Computed values

We ran r2SCAN+U+rVV10 on manganese selenate [Cmcm, orthorhombic] and found that its magnetization M is 0.00 μ_B/atom. When AcIn3 [P63/mmc, hexagonal] is calculated with r2SCAN, the magnetization M is 0.00 μ_B/atom. When Cs2Hg5Cl12 [C2/m] is calculated with r2SCAN+rVV10, the magnetization M is 0.00 μ_B/atom. We ran r2SCAN on LiRhSnO4 [Imma] and found that its magnetization M is 0.00 μ_B/atom. When CaNi12B6 [R-3m] is calculated with PBE, the magnetization M is 0.00 μ_B/atom. We ran r2SCAN on YInF6 [Amm2, orthorhombic] and found that its magnetization M is 0.00 μ_B/atom. When K2InIO6 [R3] is calculated with PBE, the magnetization M is 0.00 μ_B/atom. When Y2MgS2F4 [I4mm, tetragonal] is calculated with r2SCAN, the magnetization M is 0.00 μ_B/atom.